DFT results

DFT-r2SCAN gives an O atom (bonded to 3 In; 3.49 Å from the defect) at an O vacancy (charge +2; the missing O was bonded to 3 In and 1 Zn; nearest metals In at 2.4 Å, In at 2.6 Å, Zn at 2.8 Å, In at 3.2 Å and Zn at 3.3 Å) in reduced-density amorphous InGaZnO4 (ρ = 5.24 g cm⁻³) (remark: not checked against measurements; a learned potential made the glass; includes a lasting rearrangement of the glass; without the cell's charged background, about 0.2 eV higher per unit of positive charge; with the core hole its sign may differ) an initial-state contribution to the O 1s binding energy shift from the average over O atoms in the defect-free film of 0.13 eV and an initial-state O 1s core-level binding energy shift relative to the same atom in the defect-free structure of 0.19 eV.
DFT-HSE06 gives N substituting for S in free-standing monolayer 2H-MoS2 (remark: such sites, shapes and spins missed their lab check) a M_tot (spin only, q = +1) of 0.0 μ_B, a d_NN(N–Mo), q = +1 of 1.96 Å, a q_Bader(N), charge state +1 of -1.11 e, a M_tot (spin only, q = 0) of 1 μ_B, a d_NN(N–Mo), q = 0 of 1.99 Å and a q_Bader(N), charge state 0 of -1.10 e.
DFT-HSE06 predicts that Pt_{Hf} in ordered Hf0.5Zr0.5O2 (#7) (μ_tot(q = -2) = 0 μB, μ_tot(q = -3) = 1 μB, q = -2 in a metastable atomic configuration) (remark: it has rearranged away from the named sites; one charge is never the lowest (negative U); such barriers missed their lab check, and real ones can be far lower) has an electron capture barrier E_b (classical, CCD, initial charge state q = -2) of 0.01 eV and a Marcus activation energy for electron capture by the defect in charge state -2 of 0.01 eV.
DFT-r2SCAN gives the O_{i}–O_{i} center in bixbyite indium oxide (#206) (charge 0, atom: O with 1 O at 1.49 Å and 3 In at 2.13 to 2.22 Å, bonded to the defect's own O) an O Bader charge q (ground state) of -0.74 e and a Bader charge difference Δq of O (defective minus pristine crystal) of 0.55 e.
RPBE + transition-state theory with a kT/h prefactor predicts that near-interface trivalent silicon (two Si back bonds, one O back bond), HfSiO4 on Si(001) (0.6 Å into the Si from interface 2, the lower (001) face of Si against HfSiO4, total charge 0, reaction: Si• + H2O → Si-OH + H) (remark: one path at one site in one model; the bonds that change differ from those named; the released atom ends up bonded, not free; the products have a lower arrangement; not checked against measurements) has a base-10 logarithm of the reverse rate constant (s⁻¹) including zero-point energy at 125 °C of 7.5 and a base-10 logarithm of the reverse rate constant (s⁻¹) including zero-point energy at 400 °C of 9.9.
HSE06 + Boltzmann transport with a constant mean free path gives Cr2 Ta1 (#227) (r2SCAN-optimized geometry) (remark: the same calculation in r2SCAN missed its lab check) an ordinary Hall coefficient for ω_cτ ≪ 1 at 295 K (R_H < 0 for electrons) of 0.785 ×10⁻¹⁰ m³/C.
PBE0-D3(BJ)/SMD//B3LYP-D4 predicts that the aqueous cleavage of the B-O bond of B(OH)2-OSi(OH)3 (a cluster model of borosilicate glass) by H2SO4 (3 further explicit waters, etchant at 1 mol/L, its parts already together, associative path) (remark: this method missed its lab check) has a relative Gibbs energy of the pre-reactive complex (25 °C, separated reactants as zero) of 12.1 kJ mol⁻¹, a ΔG(separated reactants → TS1) for B-O formation with 2 H transfers at 25 °C of 53.5 kJ mol⁻¹, a free energy of intermediate 1 (adduct) at 25 °C with respect to the separated reactants of 30.3 kJ mol⁻¹, a ΔG(TS2, 2 H transfers) vs. separated reactants at 25 °C of 46.3 kJ mol⁻¹, a ΔG(IM2) relative to isolated reactants (adduct, T = 25 °C) of 46.3 kJ mol⁻¹ and a relative Gibbs energy of TS3 (B-O scission, 25 °C, separated reactants = 0) of 60.9 kJ mol⁻¹.
rev-vdW-DF2 gives solid In(C17H30N3)(Me)2 (C17H30N3 has SMILES C1CCC(N=C([N-]C2CCCCC2)N2CCCC2)CC1) (molecular crystal, space group Pbcn, 4 formula units per primitive cell, hypothetical packing copied from the Al analogue) (remark: this method missed its lab check on differences between like compounds; the real compound may be bridged, and far less volatile; this functional's sublimation energies depend on the pseudopotentials) a sublimation energy excluding zero-point and thermal contributions of 149.9 kJ mol⁻¹, an estimated sublimation enthalpy ΔH_sub at 298 K (static ΔE_sub − 2RT) of 145.0 kJ mol⁻¹, an intermolecular cohesive energy (molecules fixed in their crystal conformation) of 157.2 kJ mol⁻¹ and a ΔE_relax (isolated molecule, crystal geometry → optimized geometry) of -7.3 kJ mol⁻¹.
DD-r2SCAN predicts that the V_{O}–Sn_{Hf} center in monoclinic hafnium oxide (#14) (oxygen site having 3 hafnium neighbours, mean distance 2.08 Å, excess of spin-up over spin-down worth 0 μB at charge +2 and 1 μB at charge +1, charge +2 relaxed to a metastable form) (remark: one charge is never the lowest (negative U); the host also self-traps holes; such values missed their lab check) has a vertical photoluminescence energy for hole capture at charge +1 of 2.08 eV and a vertical valence-band-to-defect transition energy, initial charge +2 of 5.14 eV.
a collision-limit estimate on ωB97M(2)//PBE0-D3(BJ) gives the gas-phase reaction Al2Cl6 → 2 AlCl3 (remark: not checked against measurements) a log10 of an upper bound on the high-pressure rate constant in s⁻¹ at 200 °C of 4.4, a log10 of an upper bound on the high-pressure rate constant in s⁻¹ at 300 °C of 6.8 and a log10 of an upper bound on the high-pressure rate constant in s⁻¹ at 400 °C of 8.6.
transition-state theory on r2SCAN+rVV10 predicts that the reaction O-H* + MoO2Cl2 → O-MoO2Cl* + HCl at a full inhibitor layer of pinacolborane (bound by HBpin + H* → BC6H12O2* + H2; 2.8 per nm²) on a-SiO2 with a surface OH coverage of 4.1 per nm² (10 Pa gas pressure, 1.45 nm² cell) (remark: not checked against measurements; one patch of a glass that a learned potential made; the reference layer relaxed to a lower form; the slab has a lower form; with estimated vibrations) has a k_B T² d ln k/dT for the reaction from the adsorbed state at 400 °C of 1.62 eV, a base-10 logarithm of the Arrhenius A factor for reaction from the adsorbed precursor state in s⁻¹ at 400 °C of 12.4, a log10 k_fwd (k_fwd in s⁻¹, adsorbed reactant) at 400 °C of 0.3, a log10(k_−1/s⁻¹) for the reverse step at 400 °C of 11.7 and a lg of the reactive collision probability at the surface at 400 °C of -13.8.
DFT-r2SCAN predicts that wurtzite Al0.75Sc0.25N with Hf on 8.33% of the cation sites and C on 8.33% of the anion sites (fully relaxed, one Al32Sc12Hf4C4N44 SQS, uniform switching through the layered hexagonal (P6_3/mmc) structure) (remark: not checked against measurements) has a polarization reversal barrier of 106.8 meV per formula unit, an energy of the switched state relative to the initial state, with the dopant sites unchanged of 19.5 meV per formula unit and a switched charge density along c divided by two (P_s) of 103.7 μC cm⁻².
DFT-r2SCAN predicts that an O atom (bonded to 1 In, 1 Ga and 1 Zn; 2.95 Å from the defect) at interstitial H (charge -1; as a hydroxyl; nearest metals Zn at 2.2 Å, In at 2.5 Å, In at 2.6 Å, Ga at 2.7 Å and Zn at 2.7 Å) in a-In–Ga–Zn–O with cation ratio In:Ga:Zn = 2:2:1 (remark: such values missed their lab check; a learned potential made the glass; metals trap two of the electrons, and in HSE06 such forms are almost never as stable as charge +1; includes a lasting rearrangement of the glass) has a C_Q(¹⁷O) of 4.40 MHz and an electric-field-gradient (EFG) asymmetry η of 0.10.
DFT-r2SCAN predicts that an O atom (bonded to 2 In, 1 Ga and 1 Zn; 3.86 Å from the defect) at interstitial H (charge +1; as a hydroxyl; nearest metals Zn at 2.2 Å, Zn at 2.6 Å, In at 2.6 Å, In at 2.7 Å and In at 2.8 Å) in a-In–Ga–Zn–O with cation ratio In:Ga:Zn = 4:2:3 (remark: such values missed their lab check; a learned potential made the glass) has a C_Q(¹⁷O) of -2.26 MHz and an electric-field-gradient (EFG) asymmetry η of 0.78.
ωB97M-V/SMD//B3LYP-D4 predicts that the second intermediate in Si–O bond cleavage of Si(OH)F2-OSiH3 (SiO2 cluster model) by HF in water (3 further explicit waters, etchant at 1 mol/L, associative path; at this point: adduct) has a Wiberg bond index of the Si–O bond to the leaving group of 0.39, an intrinsic atomic orbital partial charge on the central silicon atom of 2.03 e and an IAO atomic charge on the departing O atom of -0.86 e.
DFT-r2SCAN gives W on Ta's site in ferroelectric LiTaO3 (R3c) a minimum W–O interatomic distance in charge state 0 of 1.85 Å, a W displacement from the ideal lattice site, charge state 0 of 0.05 Å, a minimum W–O interatomic distance in charge state -1 of 1.95 Å, a W displacement from the ideal lattice site, charge state -1 of 0.06 Å, a minimum W–O interatomic distance in charge state -2 of 2.01 Å and a W displacement from the ideal lattice site, charge state -2 of 0.08 Å.
optB88-vdW//r2SCAN+rVV10 gives the reaction [C4H9S]* + Ru(EtCp)2 → EtCp* + [C4H9S]Ru(EtCp) (Ru(EtCp)2 = bis(ethylcyclopentadienyl)ruthenium) at a full inhibitor layer of butanethiol (bound by BuSH → C4H9S* + ½ H2; 6.1 per nm²) on bare Cu(111) (1.48 nm² cell) (remark: not checked against measurements; a surface atom is drawn up, over an unknown barrier; an inhibitor lifts off the surface, over an unknown barrier; includes a rearrangement of the surface; the top may be a constrained point on the way into the layer) an E_TS relative to the separated reactants of 3.05 eV.
r2SCAN+rVV10 predicts that a surface Si atom (bonded to 3 N, and to N of the adsorbate; 1.4 Å below the adsorbate-free surface's top heavy atom) beside intact adsorbed BuNH2 on amorphous Si3N4 with areal densities of 4.3 × 10¹⁴ NH2/cm² and 4.3 × 10¹⁴ NH/cm² (surface concentration Γ = 0.86 nm⁻²) (remark: one small patch, and a learned potential made the glass; the surface is metastable, as it has a lower form; a bond of the surface opens) has a shortest Si–N bond length of 1.69 Å, a max. Si-N bond distance of 1.71 Å and a d(Si–N_ads) of 1.89 Å.
ωB97M(2)//PBE0-D3(BJ) predicts that the gas-phase reaction BiMe2(OH) → BiMe2 + OH (remark: not checked against measurements) has a reaction enthalpy for bond cleavage at 298 K of 310.6 kJ mol⁻¹.
DFT-r2SCAN predicts that an In atom (with a share of the trapped electrons; neighbours O at 2.05, 2.12 and 2.13 Å; nearest metal In at 2.84 Å; 2.87 Å from the defect) at interstitial H (charge -1; as a hydroxyl; nearest metals In at 2.6 Å, In at 2.7 Å, In at 2.8 Å, In at 2.9 Å and In at 3.1 Å) in amorphous In-Ga oxide (In:Ga = 3:1) (remark: such values missed their lab check, which had only other elements; a learned potential made the glass; it may ionize in a larger cell; metals trap two of the electrons, and in HSE06 such forms are almost never as stable as charge +1; the sign means little, as η is near 1) has a ¹¹⁵In C_Q of 190 MHz and an electric-field-gradient (EFG) asymmetry η of 0.96.
RPBE//rev-vdW-DF2 predicts that Al(N(CH3)2)(CH3)* on Al-terminated Al3Ta(110) (remark: the same calculation in rev-vdW-DF2 missed its lab check) has a ΔE_f [Al(s), CH4(g), NH3(g), H2(g) reference] of 2.07 eV.
scalar-relativistic r2SCAN predicts that the Li + Kr system (two neutral atoms in free space) (energetically lowest electronic state obtained) has a ΔE from the lowest to the next-lowest electronic configuration found at R = 0.1 Å of 0.56 eV, a ΔE from the lowest to the next-lowest electronic configuration found at R = 0.2 Å of 0.83 eV, a ΔE from the lowest to the next-lowest electronic configuration found at R = 0.25 Å of 0.64 eV, a ΔE from the lowest to the next-lowest electronic configuration found at R = 0.3 Å of 0.56 eV, a ΔE from the lowest to the next-lowest electronic configuration found at R = 0.35 Å of 0.66 eV and a ΔE from the lowest to the next-lowest electronic configuration found at R = 0.4 Å of 0.87 eV.
RPBE on r2SCAN+rVV10 geometries gives single Fe atom on suspended single-layer 1T-SnS2 with one V_S in the top face (remark: not checked against measurements) a penetration barrier from above, relative to the landing site of 0.68 eV, an energy barrier for penetration through the sheet from below, measured from the landing site of 1.57 eV and a through-plane migration barrier across the sheet from the deepest site of 1.90 eV.
DFT-r2SCAN predicts that Zr_{i} in 4H-silicon carbide (at the energy minimum of the migration path) (remark: not checked against measurements) has a defect relaxation volume for q = 0 of 23.2 Å³.
ωB97X-D3(BJ) predicts that gaseous Ru(CO)3(py)⁺ (doublet, cation of: tricarbonyl(pyridine)ruthenium) has a Hirshfeld atomic charge of Ru of 0.35 e, a least positive Hirshfeld partial charge among the CO ligands of 0.05 e, a most positive Hirshfeld charge on a single CO ligand of 0.12 e, a Hirshfeld charge on the pyridine ligand of 0.36 e, a Hirshfeld spin on Ru of 0.97 and a lowest Hirshfeld spin population among the carbonyl ligands of 0.00.
DFT-PBEsol predicts that antipolar o-ZrO2 (Pbca) with 6.25% Gd cation substitution compensated by 1.56% vacancies on the O sublattice (polar-phase (111) in-plane lattice, ε_∥ = -2%, this phase in its lowest-energy epitaxial orientation, single quasirandom Zr30Gd2O63 supercell) (remark: not checked against measurements; the polar phase is strongly distorted) has a total energy relative to the ferroelectric orthorhombic (Pca2_1) film of -0.7 meV per formula unit.
DFT-HSE06 gives Mg on Al's site next to a vacancy of O in α-Al2O3 (R-3c) (charge 0, spin 1/2, about C1 symmetry, nucleus: Mg with 5 O at 1.94 to 2.08 Å, part of the defect, 3.28 Å from the atom with the most spin) a ²⁵Mg quadrupolar coupling constant C_Q of 13.1 MHz, an EFG asymmetry (V_xx − V_yy)/V_zz of 0.31, a site spin magnetisation (Voronoi-cell integration) of 0.176 electrons, a spin-up minus spin-down s occupation in the atom's PAW sphere of 0.009 electrons, a N_p↑ − N_p↓ in the atom's PAW sphere of 0.012 electrons and a d contribution to the site's PAW-sphere spin magnetisation of 0.004 electrons.
HSE06 + Boltzmann transport with a constant relaxation time predicts that C54 titanium digermanide (#70) (r2SCAN-relaxed structure, a < b < c) (remark: the same calculation in r2SCAN missed its lab check on Hall coefficients for a constant mean free path; the mean Hall coefficient's sign depends on the scattering that is assumed) has a normal Hall coefficient at 295 K (low field along a, negative for n-type conduction) of -0.769 ×10⁻¹⁰ m³/C, a low-field Hall coefficient R_0 for H ∥ b at T = 295 K of -1.11 ×10⁻¹⁰ m³/C, an ordinary part of the weak-field Hall coefficient at 295 K for H//c (R_H < 0 if electron-like) of -1.36 ×10⁻¹⁰ m³/C and an orientationally averaged weak-field ordinary Hall coefficient at 295 K of -1.08 ×10⁻¹⁰ m³/C.
rev-vdW-DF2//PBE0-D3(BJ) predicts that the gas-phase reaction SiF(CH3)3 → Si(CH2)(CH3)2 + HF (remark: not checked against measurements) has a reaction enthalpy at 298 K of 347.1 kJ mol⁻¹.
optB88-vdW//rev-vdW-DF2 predicts that the reaction Ru(Me-amd)* → Ru(CH3NC(CH3)NCH2)* + H* on Al-terminated RuAl(100) (Me-amd: N,N'-dimethylacetamidinate) (remark: the same calculation in rev-vdW-DF2 missed its lab check; the barrier may be too low, as DFT didn't follow the whole path) has an E_TS − E_IS, with the adsorbed reactant as initial state of 1.03 eV.
scalar-relativistic r2SCAN predicts that the Ni + In system (two neutral atoms in free space) (Φ = V/V_C, with V_C the bare-nucleus Coulomb repulsion, lowest electronic state found) (remark: not checked against measurements) has a screening function φ(0.7 Å) of 0.0222, a screening function φ(0.8 Å) of 0.0154, a screening function φ(0.9 Å) of 0.0109, a screening function φ(1 Å) of 0.00772, a screening function φ(1.1 Å) of 0.00540 and a screening function φ(1.2 Å) of 0.00372.
harmonic transition-state theory on r2SCAN+rVV10//rev-vdW-DF2 gives the reaction N2H4* + Br* → NH2NH* + HBr* on the W(110) surface (remark: the same calculation in rev-vdW-DF2 missed its lab check on barriers; a lower path, on which other bonds change too, may exist) a lg(k_f/s⁻¹) at 200 °C, site-normalised, unit coverages of -10.2, a lg(k_f/s⁻¹) at 300 °C, site-normalised, unit coverages of -6.0, a lg(k_f/s⁻¹) at 400 °C, site-normalised, unit coverages of -3.0 and a log10(k_rev/s⁻¹) at 300 °C, per site at unit coverages of 3.6.